Calculated properties

Q: What does r2SCAN give for NiAl on InAs(110)?
A: The interfacial energy γ is 1.30 J/m^2.

Task: estimate the r2SCAN+rVV10 result for orthorhombic Ag3AsS4(010) with a cubic La(111) overlayer (remark: this method failed a lab check: work of separation).
Answer: work of interfacial separation 3.90 J/m^2

Q: What does r2SCAN+rVV10 give for tetragonal GeO2(100) with a hexagonal Ru(0001) overlayer (remark: this method failed a lab check: work of separation)?
A: The work of interfacial separation is 1.54 J/m^2.

Q: What does r2SCAN+rVV10 give for hexagonal Ba4Ta2O9(10-12) with a cubic ScNiBi(100) overlayer?
A: The work of interfacial separation is 1.03 J/m^2, the shortest nearest-neighbor distance across the interface is 1.86 Å and the interface dipole Δ is 1.67 eV.

Task: estimate the r2SCAN result for Mn4Fe8AlB4 (space group P-4m2).
Answer: volume per atom 10.3 Å³/atom

Q: What does r2SCAN+rVV10 give for rhombohedral GaF3(10-14) with a fcc Ni(110) overlayer (remark: this method failed a lab check: work of separation)?
A: The work of interfacial separation is 1.03 J/m^2.

Q: What does a dielectric-dependent hybrid+SOC give for the NaSbO3/PbTiO3 interface, (001) orientation, at the in-plane lattice constant of LaAl0.75Ga0.25O3 (remark: this method failed a lab check: barrier for electrons)?
A: The barrier height for electrons going from the first layer to the second layer is 0.676 eV.

Q: What does HSE06+SOC give for ZnSe/GaAs on GaAs(110) (remark: this method failed a lab check: barrier for electrons)?
A: The barrier height for electrons going from the first layer to the second layer is -0.0570 eV.
When the interface of GaAs with ZnSe is measured, the conduction band offset is 0.05 eV (in size, crystalline ZnSe on GaAs(100), photoemission).